Simulation summary

Within PBEsol, an α-Ga(0 1 0) slab (slab thickness = 15.3 Å) is found to have a mean distance to the nearest neighbour of 2.574 Å, a distance between the film's outermost nuclei of 13.43 Å and a shortest distance between two atoms of 2.522 Å.

Within PBEsol, a (100) film of InBi (roughly 12 Å in thickness, outermost Bi sites occupied by As) is found to have a mean distance to the nearest neighbour of 2.877 Å, a height between the outermost atoms of 9.281 Å and a distance from a replaced site to the nearest atom of the rest of the film of 2.721 Å.

Within PBEsol, a MoNiSi(1 1 0) slab [F-43m] (slab thickness = 7.8 Å) is found to have a mean distance to the nearest neighbour of 2.358 Å, a distance between the film's outermost nuclei of 5.924 Å and a shortest distance between two atoms of 2.309 Å.

Within r2SCAN, the (010) surface of PtCu5 [Cmmm] (5.4 Å film) is found to have a mean distance to the nearest neighbour of 2.559 Å, a distance between the film's outermost nuclei of 3.568 Å and a shortest distance between two atoms of 2.558 Å.

a Ti3CN2(10-10) slab [P-3m1] (slab thickness = 5.2 Å) was studied in PBE, where its mean distance to the nearest neighbour equals 1.938 Å, its distance between the film's outermost nuclei equals 4.021 Å and its shortest distance between two atoms equals 1.905 Å.

an In2AlSb3(1 0 0) slab [I-4m2] (slab thickness = 6.9 Å) was studied in PBE, where its mean distance to the nearest neighbour equals 2.789 Å, its distance between the film's outermost nuclei equals 5.252 Å and its shortest distance between two atoms equals 2.690 Å.

Within PBE+D3(BJ), a sheet of InSb3Te6 [Cm] (2-layer) is found to have a mean distance to the nearest neighbour of 2.991 Å, a height between the outermost atoms of 17.31 Å and a mean spacing of the layers of 9.969 Å.

Within PBEsol, an In2AlNP2(11-20) slab [P3m1] (slab thickness = 3.8 Å) is found to have a mean distance to the nearest neighbour of 2.184 Å, a distance between the film's outermost nuclei of 2.879 Å and a shortest distance between two atoms of 2.055 Å.

The (0001) surface of corundum-type In2O3 [R-3c] (7.4 Å film) was studied in PBE, where its mean distance to the nearest neighbour equals 2.083 Å, its distance between the film's outermost nuclei equals 4.954 Å and its shortest distance between two atoms equals 2.003 Å.

Within PBE, a (11-20) film of AuPdSn2 (about 8 Å thick, with Ag for the outermost Sn) is found to have a mean distance to the nearest neighbour of 2.759 Å, a height between the outermost atoms of 6.493 Å and a distance from a replaced site to the nearest atom of the rest of the film of 2.804 Å.

a TiWRuCu(1 1 0) slab [P4mm] (slab thickness = 4.4 Å) was studied in PBEsol, where its mean distance to the nearest neighbour equals 2.551 Å, its distance between the film's outermost nuclei equals 3.092 Å and its shortest distance between two atoms equals 2.529 Å.

A sheet of Sb2Se3 [Pnma] (3 layers) was studied in PBE+D3(BJ), where its mean distance to the nearest neighbour equals 2.681 Å, its height between the outermost atoms equals 17.07 Å and its mean spacing of the layers equals 5.916 Å.